Calculated properties

## RbZn₃GaS₅ in C2, #5, P_S defect
the study of a defect (r2SCAN, against HSE06's band edges, with one trapped carrier's self-interaction removed) results
acceptor-related emission peak energy: 1.63 eV
E_f(defect) at E_F = (E_V + E_C)/2 for the most favorable chemical potentials: 1.10 eV

## KSr₄P₂I₃ in Immm, #71, Te_I defect
the study of a defect (r2SCAN, against HSE06's band edges, with one trapped carrier's self-interaction removed) results
acceptor-related emission peak energy: 1.44 eV
E_f(defect) at E_F = (E_V + E_C)/2 for the most favorable chemical potentials: 0.07 eV